Calculated properties

According to LDA on r2SCAN geometries, the (111) intrinsic stacking fault in C (Fd-3m, no. 227) (ε∥ = +2% (biaxial, in-plane, tension positive)) (remark: not checked against measurements) has a fault energy per unit area of 385 mJ/m².
According to ωB97M-V//ωB97X-D3(BJ), gaseous SiPhCl3 (name: trichloro(phenyl)silane) (remark: not checked against measurements) has a VIE of 9.58 eV, a first adiabatic ionization energy of 9.26 eV, an adiabatic electron affinity of 0.35 eV and a vertical detachment energy of the anion of 2.48 eV.
According to r2SCAN+rVV10//rev-vdW-DF2, the reaction MoNI3* + H* → MoNI2* + HI* on Mo/N-terminated β-Mo2N(001) (remark: the same calculation in rev-vdW-DF2 missed its lab check; the program warned about an electronic state; the barrier may be far too high, as the path may not begin at the reactant's lowest pose; no saddle, and the path may rise further) has an Ea along the proposed path (from separately adsorbed reactants) of 3.04 eV.
At the LAK level, Sc3SnB (Pm-3m) (r2SCAN structure) shows an average carrier speed at the Fermi level of 2.84 ×10⁵ m/s.
At the optB88-vdW//r2SCAN+rVV10 level, tricarbonyl(1,3-cyclohexadiene)ruthenium adsorbed on a full inhibitor layer of butylphosphonic acid (bound by BuPO3H2 + OH* → PC4H10O3* + H2O; 3.4 per nm²) on a-SiO2 (4.1 OH/nm²) (1.45 nm² periodic slab model) (remark: not checked against measurements; one patch of a glass that a learned potential made; the slab has a lower form) shows a molecular adsorption energy (negative if bound) of -1.00 eV.
At the r2SCAN+rVV10 level, Al/Ta co-substituted Pca2₁ ZrO2 (Al on 3.12% of cation sites, Ta on 3.12% of cation sites) (no applied stress, Zr30AlTaO64 quasirandom supercell (one configuration), homogeneous reversal via polar-spacer layer interchange) (remark: the band's highest image may be no saddle; another path to the same state is lower) shows a V/N_cation at the transition state of 36.08 Å^3 and a computed bandgap (at the transition state) of 4.63 eV.
At the r²SCAN level, polar o-Hf0.5Zr0.5O2 (Pca2_1) with a cation sublattice that is 12.5% Nb and 3.12% vacant, the vacancies compensating the Nb (unstressed, disorder represented by a single Zr14Hf13Nb4O64 quasirandom cell) (remark: not checked against measurements) shows an average high-frequency dielectric constant ε∞ of 5.02.
According to harmonic transition-state theory on RPBE//rev-vdW-DF2, the Langmuir–Hinshelwood step cyclo[C(CHCH3)CHCHCHCH](a) + O(a) → cyclo[C(CHCH2)CHCHCHCH](a) + OH(a) over Ir(111) (remark: a lower path, on which other bonds change too, may exist) has a log10 of the forward rate constant in s⁻¹ at 200 °C, per site at unit coverages of -2.7, a log10 of the forward rate constant in s⁻¹ at 300 °C, per site at unit coverages of 0.1, a log10 of the forward rate constant in s⁻¹ at 400 °C, per site at unit coverages of 2.1 and a log10 kb (s⁻¹ per site, unit coverages) at 300 °C of 2.8.
According to HISS, nitrogen substituting for oxygen in amorphous indium zinc oxide with In:Zn = 2:1 (O site originally coordinated by Zn (1.90 Å) and two In (2.05 and 2.08 Å)) (remark: a learned potential made the glass; not checked against measurements, and a related check on crystals missed; a single hole may be bound too weakly; one site in one model; includes a lasting rearrangement of the glass) has a defect correlation energy U_eff of 0.00 eV.
At the RPBE-D3//r2SCAN+rVV10 level, SiH4 adsorption on chlorinated rutile-phase TiO2(110) (2.6 Cl_t and 2.6 Cl_br per nm²) (coverage 0.87 per nm², reacted: split into SiH2Cl (with Cl from the surface, on O) and H2 (unbound), 2 Si-H bonds opened and 1 H-H bond formed) (remark: not checked against measurements; depends on the slab's thickness; other products may be lower) shows an energy change on reactive adsorption of the gas-phase molecule (negative if exothermic) of -1.47 eV.
According to HISS, the F_O defect in a-In-Ga-Zn-O with a cation ratio of In:Ga:Zn = 2:1:3 (O site, d(O–Zn) = 1.94, 1.97 Å and d(O–In) = 2.12, 2.27 Å in the defect-free cell, EF = E_CBM, chemical potentials from ½F2 and ½O2) (remark: a learned potential made the glass; not checked against measurements; one site in one model) has an E^f (q = +1) of -0.57 eV.
According to r2SCAN+rVV10, atomic F adsorbed on fluorinated α-Al2O3(0001), with 5.1 terminal F and 5.1 bridging F per nm² (θ = 0.73 nm⁻²) (remark: a bond of the surface opens) has a shortest F(adsorbate)-Al(surface) bond length of 1.68 angstrom.
According to ωB97M-V without VV10//ωB97X-D3(BJ), gaseous ZnCl2(C2H4) (name: dichloro(ethylene)zinc) (remark: not checked against measurements) has an isotropic static electronic polarizability of 11.5 Å^3.
According to detailed balance with unit sticking on rev-vdW-DF2, Sc(acac)3 adsorbed on Al/Sc-terminated Al3Sc(111) (acac: acetylacetonate) (remark: this method missed its lab check on binding energies) has a base-10 logarithm of the desorption rate constant in s⁻¹ at 200 °C of -8.9, a base-10 logarithm of the desorption rate constant in s⁻¹ at 300 °C of -3.4 and a base-10 logarithm of the desorption rate constant in s⁻¹ at 400 °C of 0.4.
According to HSE06 ΔSCF on r2SCAN geometries, a Zn atom (with a share of the trapped electrons; neighbours O at 1.97, 1.98 and 2.02 Å; nearest metal Zn at 2.34 Å; 3.72 Å from the defect) at interstitial H (charge -1; as a hydroxyl; nearest metals Zn at 2.4 Å, Zn at 2.5 Å, Ga at 2.8 Å, Ga at 2.9 Å and Zn at 2.9 Å) in non-crystalline In–Ga–Zn oxide with [In]:[Ga]:[Zn] = 1:3:6 (remark: not checked against measurements; a learned potential made the glass; it may ionize in a larger cell; metals trap two of the electrons, and in HSE06 such forms are almost never as stable as charge +1; without the cell's charged background, about 0.2 eV higher per unit of positive charge) has a ΔBE(Zn 2p) relative to the Zn mean in the defect-free film of -1.30 eV.
According to PBEsol + Landauer transport, the Σ3 (111)[1-10] symmetric tilt grain boundary in CsCl-type NiAl (remark: the same calculation in r2SCAN missed its lab check on pure metals' clean boundaries) has a RA of 0.681 fΩ m², an average electron reflection coefficient of 42.4 % and a Landauer conductance per unit area of 0.6235 ×10¹⁵ S/m².
According to rev-vdW-DF2 on r2SCAN+rVV10 geometries, the reaction Si-O + H2O → Si-OH + H-O of one molecule with one Si-O bond in CH2-bridged OSG (SiCOH) with CH2 at 25% of the bridging sites (modeled as Si32C16O48H32) (one bond selected for low ETS, r = 1.63 Å, CN(attacked Si) = 4 O, CN(leaving O) = 2 Si, θ(Si–O–Si) = 134°) (remark: barely checked against measurements; the glass is a bond-switching model; probably about 0.2 eV too low, to judge by coupled cluster on molecules) has a transition state energy ETS (referenced to the free gas and pristine glass) of 0.77 eV and an E_act with respect to the molecule's most favorable state next to the bond of 1.27 eV.
According to GGA-PBEsol, zirconium-doped wurtzite AlN (6.25% of the cation sites) with 2.08% compensating cation vacancies ((0001) growth plane, -1% biaxial strain, disorder represented by a single quasi-random Al44Zr3N48 supercell) (remark: the same calculation in r2SCAN+rVV10 missed its lab check) has an electromechanical coupling factor kt² of 11.5 %.
At the PBE0-D3(BJ)//ωB97X-D3(BJ) level, the electron-induced loss of a singly charged fluorine cation from gas-phase GeF3I leaving neutral GeF2I and 2 free electrons (remark: not checked against measurements) shows a thermochemical threshold at 0 K of 22.34 eV.
According to LC-ωPBE-D3(BJ)/SMD//B3LYP-D4 with no outer waters, the aqueous equilibrium [BF3(H2O)] + F⁻ ⇌ [BF4]⁻ + H2O (remark: the same calculation in ωB97M-V/SMD missed its lab check; the method's mean absolute error on like measurements is 8.8 log units) has a decadic logarithm of the complexation constant at 25 °C of 24.0.
According to r2SCAN+rVV10//rev-vdW-DF2, Rh(cyclo[C(CH2)CHCHCHCH])(chd) adsorbed on Rh(211) (chd: 1,3-cyclohexadiene) (remark: the same calculation in rev-vdW-DF2 missed its lab check; a bond is so stretched that an adsorbate may be little more than its pieces; the slab's lower magnetic state isn't used) has a reaction energy of formation from solid rhodium, gaseous CH4 and gaseous H2 of 9.87 eV.
At the RPBE//rev-vdW-DF2 level, SiH4* → SiH3* + H* on Si-precovered Ni/Si-terminated NiSi(111) (2.6 Si/nm²) (periodic surface cell of 1.16 square nanometres) (remark: not checked against measurements) shows a reaction energy at infinite separation of the adsorbed species of -0.72 eV.
According to r2SCAN+rVV10, substitutional Ge on the P site in ordered InAs0.25P0.75 (P-43m, no. 215) (ordered phase of the alloy) has a QTAIM charge of the Ge atom with the defect in the 0 charge state of -0.50 e and a QTAIM charge of the Ge atom with the defect in the -1 charge state of -0.59 e.
According to HSE06 + one-dimensional multiphonon theory, a W interstitial defect in wurtzite GaN (net magnetization 1 μB (q = +1), 0 μB (q = 0)) (remark: the same atoms are lower as another defect; other routes probably dominate; such values missed their lab check badly, and real capture can be far faster) has an electron-capture cross section of the +1 charge state at 300 K, direct multiphonon process of 1.1e-15 cm², an electron-capture cross section of the +1 charge state at 150 K, direct multiphonon process of 2.6e-15 cm², an electron-capture cross section of the +1 charge state at 450 K, direct multiphonon process of 6.4e-16 cm², an electron trapping coefficient at 300 K via direct multiphonon emission, trap charge state +1 prior to capture of 2.9e-08 cm³/s and an activation energy of the electron capture cross-section near 300 K, charge state +1 of -0.03 eV.